Computed values

amorphous InGaZnO4, Ga atom (bonded to 4 O at 1.79 to 1.88 Å), defect-free, quenched sample 1 by r2SCAN with semicore states (remark: such values missed their lab check; a learned potential made the glass; the sign means little, as η is near 1) => quadrupole coupling C_Q of ⁷¹Ga -23.1 MHz